{"compound": "Hg₃Re₈Se₁₆", "space_group": "P1̄", "method": "r2SCAN+rVV10 with the gap of HSE06, with independent particles", "highest principal refractive index n_max (1550 nm)": 3.86}
{"compound": "1T-germanium disulfide", "method": "r2SCAN with the gap of HSE06, with independent particles", "highest principal refractive index n_max (1550 nm)": 2.97}
{"compound": "Ga₃Mo₄Se₁₀S", "space_group": "P3", "method": "r2SCAN+rVV10 with the gap of HSE06, with independent particles", "highest principal refractive index n_max (1550 nm)": 3.46}
{"compound": "AgGeSbS₃", "space_group": "P2₁/c", "method": "r2SCAN with the gap of HSE06, with independent particles", "highest principal refractive index n_max (1550 nm)": 3.12}